Relaxed structures from a DFT study of the reaction Si2Cl6* → 2 SiCl3* on Si-terminated Mo3Si(110) precovered with 3.0 PF3 per nm²

They can include metastable forms and reference structures, such as a clean host or a free molecule. Learned potentials proposed many of the starting structures, and made any amorphous part.

A slab (F12Mo48P4Si24), relaxed in rev-vdW-DF2 with the first 32 atoms held:
88
Lattice="11.9807 0 0 -3.9936 11.2955 0 0 0 25" pbc="T T F"
Si 5.99 0 6
Si 9.984 1.412 6
Si 1.997 2.824 6
Si 5.99 4.236 6
Si -1.997 5.648 6
Si 1.997 7.06 6
Si 5.99 8.472 6
Si -1.997 9.884 6
Mo 0.499 0.706 6.865
Mo 3.494 0.706 6.865
Mo -0.499 3.53 6.865
Mo 8.486 3.53 6.865
Mo 4.493 6.354 6.865
Mo 7.488 6.354 6.865
Mo 0.499 9.178 6.865
Mo 3.494 9.178 6.865
Mo 7.987 0.706 7.729
Mo 5.99 2.118 7.729
Mo 3.994 3.53 7.729
Mo 1.997 4.942 7.729
Mo 0 6.354 7.729
Mo -1.997 7.766 7.729
Mo 7.987 9.178 7.729
Mo 5.99 10.589 7.729
Mo 1.498 2.118 8.594
Mo 10.483 2.118 8.594
Mo 6.489 4.942 8.594
Mo 9.485 4.942 8.594
Mo 2.496 7.766 8.594
Mo 5.491 7.766 8.594
Mo -1.498 10.589 8.594
Mo 1.498 10.589 8.594
Si 0.013 0.004 9.433
Si 3.988 1.407 9.442
Si 7.986 2.837 9.432
Si -0.006 4.227 9.44
Si 3.989 5.653 9.443
Si 7.984 7.052 9.442
Si 0.007 8.469 9.443
Si 3.991 9.88 9.429
Mo 9.422 0.617 10.311
Mo 6.521 0.812 10.314
Mo 5.401 3.473 10.31
Mo 2.577 3.581 10.313
Mo 1.441 6.274 10.313
Mo -1.477 6.447 10.313
Mo -2.52 9.074 10.309
Mo 6.579 9.243 10.314
Mo 5.983 6.349 11.149
Mo 4.01 7.786 11.144
Mo 2.011 9.2 11.144
Mo -0.002 10.581 11.149
Mo 1.994 0.69 11.164
Mo -0.003 2.107 11.151
Mo 9.975 3.523 11.151
Mo 7.973 4.934 11.164
Mo 0.413 4.82 12.032
Mo 7.553 2.208 12.068
Mo 4.463 10.548 12.129
Mo 7.551 10.681 12.069
Mo 4.398 1.972 12.245
Mo 8.38 7.627 12.245
Mo 3.575 5.082 12.259
Mo -0.395 7.889 12.26
Si 1.963 7.012 12.63
Si 6.064 0.052 12.667
Si 9.939 1.349 12.687
Si 2.04 2.926 12.668
Si 5.927 4.128 12.668
Si -1.915 5.722 12.667
Si 6.015 8.559 12.667
Si -2.077 9.788 12.667
P 4.294 1.595 14.605
P 3.633 5.436 14.628
P 8.058 7.401 14.604
P -0.083 8.06 14.628
F 3.842 0.154 15.079
F 6.853 6.49 15.076
F 3.955 6.901 15.135
F 1.192 8.848 15.138
F 5.564 1.746 15.53
F 3.281 2.383 15.537
F 2.368 5.168 15.529
F 9.139 6.711 15.538
F 0.081 6.777 15.528
F 7.772 8.647 15.531
F 4.689 4.702 15.552
F -1.127 8.814 15.55
